We ran PBEsol on tetragonal ordered W0.75Mo0.25O3 (space group P4mm) and found that its E_form is -2.13 eV atom⁻¹.
We ran PBEsol on cubic CoCuFe4O8 (space group F-43m) and found that its E_form is -1.19 eV atom⁻¹.
When L12 PdPt3 is calculated with LDA (remark: doubtful: it includes the strain energy of another functional's geometry), the E_form is 0.03 eV atom⁻¹.
We ran PET-OMat-S (machine-learned potential) on 1T-FeCl2 (space group P-3m1) (remark: doubtful: it includes the strain energy of another functional's geometry) and found that its E_form is -0.88 eV atom⁻¹. As measured, FeCl2 (trigonal, R-3m) has a formation enthalpy of -342 kJ/mol.
We ran SevenNet-0 (machine-learned potential) on tetragonal FeNi3ZnAl3 (space group P4mm) and found that its E_form is -0.50 eV atom⁻¹.
When monoclinic ordered In0.25Ga0.5Al0.25Sb (space group Cm) is calculated with SevenNet-l3i5+D3(BJ) (machine-learned potential), the E_form is -0.07 eV atom⁻¹.
When monoclinic VMo3S8 (space group Pm) is calculated with r2SCAN+D3(BJ), the E_form is -0.91 eV atom⁻¹.
We ran r2SCAN on trigonal CoAu3Cu2Sn6 (space group P-3m1) (remark: doubtful: it includes the strain energy of another functional's geometry) and found that its E_form is -0.03 eV atom⁻¹.
When orthorhombic Ti2N2O (space group Cmc2_1) is calculated with PBE, the E_form is -1.85 eV atom⁻¹.
When rhombohedral SnZnSe2 (space group R3m) is calculated with LDA (remark: doubtful: it includes the strain energy of another functional's geometry), the E_form is -0.37 eV atom⁻¹.
When tetragonal Ni3Al5 (space group P4/mmm) is calculated with MACE-MPA-0 (machine-learned potential), the E_form is -0.42 eV atom⁻¹.
We ran PET-MAD-S 1.6+D3(BJ) (machine-learned potential) on a sheet of rhombohedral BiSbSeTe2 (space group R3m) (1 layer) and found that its E_form is -0.22 eV atom⁻¹.
When monoclinic Cd2P3I (space group C2/c) is calculated with PET-OMAD-S+D3(BJ) (machine-learned potential), the E_form is -0.30 eV atom⁻¹.
When orthorhombic ordered Sn0.5Ge0.25Si0.25O2 (space group Cmm2) is calculated with SCAN (remark: doubtful: it includes the strain energy of another functional's geometry), the E_form is -2.09 eV atom⁻¹.
When Ge3C (space group P3m1) is calculated with PET-OMAD-S (machine-learned potential), the E_form is 0.52 eV atom⁻¹.
When rhombohedral TiBiScRuO6 (space group R3) is calculated with WC (remark: doubtful: it includes the strain energy of another functional's geometry), the E_form is -2.12 eV atom⁻¹.